First-principles data

Crystal	Space group	Functional	Result
AgTi₂Zn₃	P4/mmm	r2SCAN	resistivity times mean free path along worst axis 26.3 ×10⁻¹⁶ Ω m²
C13H17BrO5S	P21	r²SCAN+rVV10	field gradient Vzz (S) 7.80 ×10²¹ V/m²; field gradient's asymmetry (S) 0.15; quadrupole coupling size (S) 13.1 MHz; highest NQR line (S) 6.57 MHz; field gradient Vzz (Br) 64.3 ×10²¹ V/m²; field gradient's asymmetry (Br) 0.03
MoO₆PaRb₂	I4/mmm	r2SCAN	hole mass (in the ab plane) 3.2 m_e
BrClOSr₂	C2/m	r²SCAN+rVV10	mean Bader basin volume (Sr) 19.1 Å³; mean Bader basin volume (O) 18.3 Å³; mean Bader basin volume (Br) 38.8 Å³; mean Bader basin volume (Cl) 35.5 Å³